First-principles data

According to MACE-MPA-0 (machine-learned potential), AlIn3SbAs3 in R3m has a B0 of 52 GPa.
At the PET-OMat-S (machine-learned potential) level, CdNiS2 in P3m1 shows a B0 of 64 GPa.
When Tl (P63/mmc) is measured, the bulk modulus is 35.9 GPa (298 K, isothermal). According to PBE, body-centered cubic Tl has a B0 of 26 GPa.
At the SevenNet-l3i5 (machine-learned potential) level, TiSiN2O in Cc shows a B0 of 116 GPa.
According to PW91, Zn2SeTe in P3m1 has a B0 of 46 GPa.
At the SevenNet-0 (machine-learned potential) level, Sc3InGaN5 in Cm shows a B0 of 196 GPa.
According to PBEsol, GaAlAsSb in P3m1 has a B0 of 61 GPa.
At the PBEsol level, AlGa5N6 in P31m shows a B0 of 191 GPa.
At the EAM (force field) level, Fe3Co2Al in P4/mmm shows a B0 of 117 GPa.
According to PET-MAD-S 1.6 (machine-learned potential), Al5SbP2As2 in P1 has a B0 of 67 GPa.
According to PET-MAD-S 1.6 (machine-learned potential), GaAl4P3As2 in Imm2 has a B0 of 74 GPa.
At the PBEsol level, SnC3Si8 in Cm shows a B0 of 127 GPa.
According to EAM (force field), Fe3Cu in Pm-3m has a B0 of 111 GPa.
Measurements on BaSnO3 (Pm-3m) find a bulk modulus of 145.87 GPa (ceramic, 298 K, 95% dense, derived from measured E and G). According to PBE, cubic BaSnO3 in Pm-3m has a B0 of 134 GPa.
According to SevenNet-0 (machine-learned potential), ordered AlW0.5Mo1.5 in P2/m has a B0 of 197 GPa.
According to r2SCAN, Ca2CrWO8 in I-4m2 has a B0 of 80 GPa.
At the SevenNet-0 (machine-learned potential) level, LaY2NbO7 in Cmcm shows a B0 of 127 GPa.
According to MACE-MPA-0 (machine-learned potential), LuScSi2O7 in C2 has a B0 of 153 GPa.
According to PET-MAD-S 1.6 (machine-learned potential), Hf2ZrTi2N5 in I4/mmm has a B0 of 228 GPa.
According to LDA, Cu3AgO2 in R-3m has a B0 of 104 GPa.
At the PET-MAD-S 1.6+D3(BJ) (machine-learned potential) level, Bi4SSe3Te2 in C2/m shows a B0 of 34 GPa.
According to MACE-MPA-0 (machine-learned potential), TiWV2Ge8 in C222 has a B0 of 152 GPa.
At the PBE level, In3Al3As2PBi3 in Cm shows a B0 of 44 GPa.
At the PET-OMAD-S (machine-learned potential) level, Zr3C2 in R-3c shows a B0 of 163 GPa.